- Ca2In2S5 in P-3m1, +0.8% biaxial strain in the (0001) plane: HSE06+D3 volume per atom 25.5 A^3/atom
- Al₄CuW in No. 123: hybrid DFT (HSE06) (remark: doubtful: it includes the strain energy of another functional's geometry) heat of formation 0.20 eV atom⁻¹
- SeTe₂Zr₃ in No. 155: DFT-PBEsol K0 112 GPa
- molybdenum triboride (MoB₃) in No. 166, +2.4% (0001) biaxial strain, out-of-plane dimension fixed: LDA (VWN) electronic density of states near the Fermi level (within about 0.2 eV) 0.124 states/eV per atom
- CdMgSTe₃Zn₂ in No. 6: DFT-PBEsol volume per atom 28.2 A^3/atom
- AlTaV in No. 74: DFT (r2SCAN) volume per atom 15.4 A^3/atom
- In₃MgO in No. 221: DFT (LDA) volume per atom 21.2 A^3/atom
- TiWRu2 in Cmcm: PET-OMat-S (machine-learned potential) volume per atom 14.9 A^3/atom
- AsBBi₃Ga₃ in No. 8: DFT (LDA) (remark: doubtful: it includes the strain energy of another functional's geometry) heat of formation 0.18 eV atom⁻¹
- Au2ZnSiTe4 in I-4: hybrid DFT (HSE06) volume per atom 29.2 A^3/atom
- CoInRuSc in No. 216: DFT-PBEsol electronic density of states near the Fermi level (within about 0.2 eV) 1.197 states/eV per atom, average vF 2.373 10⁵ m/s, GH 65.56 GPa, Hill-averaged Young's modulus 173.1 GPa, C11 228.6 GPa, C12 125.9 GPa
- CsK2TlCl4 in P2/m: hybrid DFT (HSE06) softest optical mode frequency at q = 0 (negative if unstable) 27.88 cm⁻¹